formula & space group & functional & mean Bader charge (La) [e] & mean Bader charge (In) [e] & mean Bader charge (S) [e] \\
\hline
monoclinic lanthanum indium sulfide LaIn3S6 & P21/m & r²SCAN & 1.91 & 1.45 & -1.04 \\